Simulation summary

We ran r²SCAN on RhGaGe (Ima2) and found that its Bader partial charge averaged over Rh sites is -0.69 e, its Bader partial charge averaged over Ga sites is 0.51 e and its Bader partial charge averaged over Ge sites is 0.18 e.
When La4InGe2 (I-42d) is calculated with r²SCAN, the Bader partial charge averaged over La sites is 1.32 e, the Bader partial charge averaged over In sites is -1.59 e and the Bader partial charge averaged over Ge sites is -1.84 e.